RPBE predicts that Au adatom on Au(111), 1.5% biaxial compression (remark: the same calculation in r2SCAN+rVV10 missed its lab check on metal adatoms) has an energy change on adsorbing an isolated atom on the surface (negative if bound) of -1.883 eV. CCSD(T)//ωB97X-D3(BJ) predicts that the gas-phase dissociative electron attachment e⁻ + GaMe2(NHMe) → GaMe(NHMe)⁻ + CH3 (remark: not checked against measurements) has a 0 K thermochemical limit for the reaction of 2.06 eV. HSE06 on r2SCAN geometries gives heavily doped SiGe (F-43m) with 1.56% substitution of Ge by Sb ([Sb] = 3.7×10²⁰ cm⁻³) (neutral dopants arranged periodically in an ordered alloy, fixed undoped r2SCAN cell, without spin-orbit interaction) (remark: not checked against measurements) a Fermi-surface band velocity as a fraction of the undoped band's, corrected for folding by the dopant superlattice of 1, a retained spectral weight (unfolded band, Fermi surface) of 96 %, a contribution of antimony orbitals to the band on the Fermi surface (FS) of 3.3 % and a pre-doping band weight on the replaced atom at E_F of 0.8 %. r2SCAN + SOC + a Boltzmann size-effect model gives Cu3Ti-type Cu₃Sn (averaged over crystallographic orientations, no grain boundaries, Fuchs-Sondheimer p = 0, b > a) (remark: not checked against measurements; its bulk resistivity comes from a calculation that missed its lab check) a square-wire resistivity at 295 K and 5 nm linewidth of 25.6 uOhm cm, a square-wire resistivity at 295 K and 10 nm linewidth of 15.9 uOhm cm, a square-wire resistivity at 295 K and 20 nm linewidth of 11.0 uOhm cm and a square-wire resistivity at 295 K and 50 nm linewidth of 8.03 uOhm cm. r2SCAN+rVV10 predicts that one Co atom on a substrate-free GaSe single layer with an isolated Se vacancy in the uppermost Se plane (adsorbed from below) has a QTAIM charge of Co of 0.23 e, a local magnetic moment on the Co atom from Hirshfeld partitioning of 1.19 μB, a total magnetization of 1 μB, a shortest Co–Se interatomic distance of 2.26 Å and a shortest Co–Ga interatomic distance of 2.28 Å. rev-vdW-DF2 predicts that dissociation of adsorbed cyclo[C(CC)CCC(CH)CHCH] into cyclo[C(C)CCC(CC)CHCH]* and H* on Ru(10-15) (remark: not checked against measurements) has an energy change of the surface reaction, each species adsorbed on its own of 0.18 eV. rev-vdW-DF2 predicts that Co(CO)₄ adsorbate on CoSi₂(111), Si-terminated (remark: this method missed its lab check) has a surface binding energy of the adsorbate, E_b (negative if bound) of -1.89 eV and an E_form using solid Co and CH₄, H₂O and H₂ gases as references of 6.75 eV. B3LYP-D4/C-PCM gives the third intermediate in the aqueous cleavage of the Ge-O bond of Ge(OH)F2-OGe(OH)3 (a cluster model of GeO2) by H3PO4 (3 further explicit waters, etchant at 1 mol/L, associative path; at this point: adduct) a germanium–oxygen separation along the bond to the leaving group of 2.038 Å. rev-vdW-DF2 gives CH₂ adsorbed on the (131) surface of C54-phase TiSi₂ with mixed Si/Ti termination (lattice parameters a < b < c) (remark: this method missed its lab check) a formation energy relative to CH₄(g) and H₂(g) of 0.39 eV. ωB97M-V/SMD//B3LYP-D4 gives aqueous-phase scission of the tin–oxygen bond in Sn(OH)₃-OSn(OH)₃ (a molecular model for SnO₂) by the F⁻ ion (6 additional explicit water molecules, 1 M etchant, pathway in which the metal first binds the incoming group) (remark: this method missed its lab check; no saddle was found, so a constrained structure stands in for it; includes the metal's uptake of water; the metal may hold too few waters; forms with a further bridge, which can be much lower, were left out) a third-step (Sn–O bond scission) transition-state electronic energy relative to the reactants at infinite separation of -138.5 kJ mol⁻¹. r2SCAN+rVV10 gives polar orthorhombic Hf₀.₅Zr₀.₅O₂ (space group Pca2_1) with 6.25% of the cations replaced by Gd and 6.25% by Ta (unstressed, one Hf₁₄Zr₁₄Gd₂Ta₂O₆₄ special quasi-random structure, single-domain, long axis labelled 1, positive 3 along the polarization relative to the fluorite parent phase) (remark: not checked against measurements) a piezoelectric stress coefficient e33 of -1.60 C/m², a piezoelectric stress coefficient e31 of -1.73 C/m², a piezoelectric stress coefficient e32 of -1.67 C/m², a piezoelectric stress coefficient e15 of -0.24 C/m² and a piezoelectric stress coefficient e24 of 0.72 C/m². PBE0-D3(BJ)/SMD//B3LYP-D4 with 12 explicit outer waters predicts that the reaction [Pb(NH₂OH)(H₂O)₅]²⁺ ⇌ [Pb(NH₂OH)(OH)(H₂O)₂]⁺ + 2 H₂O + H⁺ in aqueous solution (ligand, in any protonation state: hydroxylamine) (remark: the same calculation in ωB97M-V/SMD missed its lab check; the method's mean absolute error on like measurements is 2.2 log units) has a pK_a at 25 °C of 6.3. LAK on r2SCAN geometries gives an O atom (bonded to 1 In and 2 Ga; 2.72 Å from the defect) at an O vacancy (charge 0; the missing O was bonded to 1 In and 2 Ga; nearest metals In at 1.1 Å, Ga at 1.5 Å, Ga at 3.2 Å, Ga at 3.3 Å and Ga at 3.4 Å) in amorphous In-Ga-Zn oxide (In:Ga:Zn = 1:4:1) (remark: such values missed their lab check; a learned potential made the glass; includes a lasting rearrangement of the glass) a NQCC C_Q for ¹⁷O of 5.47 MHz. LAK on r2SCAN geometries gives an O atom (bonded to 2 In and 1 Zn; to 2 In and 2 Zn without the defect; 3.03 Å from the defect) at an O vacancy holding one H (charge +1; as H on metal; the missing O was bonded to 1 In and 3 Zn; nearest metals Zn at 1.9 Å, Zn at 2.0 Å, Zn at 2.2 Å, In at 2.4 Å and Zn at 3.0 Å) in amorphous In-Zn oxide (In:Zn = 1:1) (remark: such values missed their lab check; a learned potential made the glass) a NQCC C_Q for ¹⁷O of 3.48 MHz. r2SCAN+rVV10 with HSE06 band edges gives W-site Bi (Bi_{W}) in tungstenite (S₂W) (P6₃/mmc, #194) (remark: a lower state may be missing; this method missed its lab check) a maximum stable charge state of 0.00 e. HSE06 gives O-site Si (Si_{O}) in cubic O₃Y₂ (Ia-3, #206) (remark: this charge state isn't settled) a Si–O nearest-neighbour bond length for charge +3 of 1.68 Å, an off-center distance of the Si dopant, charge state +3 of 2.43 Å, a Si–O nearest-neighbour bond length for charge 0 of 1.82 Å, an off-center distance of the Si dopant, charge state 0 of 1.45 Å, a Si–Y nearest-neighbour bond length for charge -2 of 2.54 Å and an off-center distance of the Si dopant, charge state -2 of 0.86 Å. LAK gives interstitial H in a stack of amorphous HfO2 between Pt(111) electrodes (3.0 Å inside the electrode from interface 1, 9.9×10¹³ per cm²) (remark: one site in one model; run without spin) an atoms-in-molecules (AIM) net charge on the hydrogen atom of -0.09 e. HSE06 predicts that NH₂ substituting for Se in freestanding monolayer 2H-MoSe₂ (remark: a lower bound, as the guest's own compounds aren't counted; not checked against measurements) has a formation energy in the neutral charge state in the Mo-rich limit, with N and H referenced to gas-phase N₂ and H₂, respectively of 0.18 eV and a formation energy in the neutral charge state in the Se-rich limit, with N and H referenced to gas-phase N₂ and H₂, respectively of 1.34 eV. PBEsol on r2SCAN+rVV10 geometries gives a free-standing rock-salt (Fm-3m) GaN(110) slab with 10 cation layers (uncovered surfaces) (remark: not checked against measurements; it may have no barrier to the lower form; only metastable) a surface formation energy (mean of both faces) of 1.9 J/m^2, a total energy minus that of bulk wurtzite (B4, P63mc) of 1174.8 meV per cation and an absolute vacuum-level difference between the two surfaces of 0.00 eV. r2SCAN with semicore states predicts that an In atom (bonded to 5 O at 2.06 to 2.36 Å) in low-density a-InGaZnO₄ model with ρ = 5.24 g·cm⁻³ (pristine structure from quench run 3) (remark: such values missed their lab check, which had only other elements; a learned potential made the glass) has a ¹¹⁵In quadrupole coupling C_Q (eQV_zz/h) of 230 MHz. r2SCAN+rVV10 gives Cl-covered Ag(111) at a coverage of 6.9 Cl atoms/nm², starting from the clean surface (lateral cell area of 0.86 nm²) a mean QTAIM (Bader) atomic charge of added Cl bonded to 2 Ag of -0.48 e and a d_Cl-Ag (avg.), added Cl bound to 2 Ag of 2.501 Å. PBE0-D3(BJ)//ωB97X-D3(BJ) gives ion-pair production in the gas phase (e + RuH₂Cl → RuHCl⁺ + H⁻ + e) (remark: not checked against measurements; a species has a lower, rearranged form) a 0 K thermochemical limit for the reaction of 10.26 eV. LDA gives t-phase HfO₂ (P42/nmc) doped with 3.12% La (cation-site basis) and 1.56% F (anion-site basis) (σ = 0, single SQS configuration, Hf₃₁LaO₆₃F) (remark: the same calculation in r2SCAN+rVV10 missed its lab check) a total energy relative to the ferroelectric orthorhombic phase (Pca21) of 61.1 meV per formula unit. r2SCAN+rVV10 predicts that the reaction Ga-O + H2O → Ga-OH + H-O of one molecule with one Ga-O bond in amorphous Ga2O3 (at one 1.89 Å bond picked for a low transition state, with the attacked Ga bonded to 5 O, and the leaving O to 3 Ga at angles of 103° and 118° to the bond, with the molecule beside it, before it reacts) (remark: a learned potential made the glass; other bonds change too) has a Ga–O distance (attacked atom to leaving atom) of 3.25 Å, a Ga–O distance (attacked atom to the molecule's O) of 1.89 Å, a distance between the O of the molecule and the transferred H of 1.10 Å and a r(leaving O···transferred H) of 1.32 Å.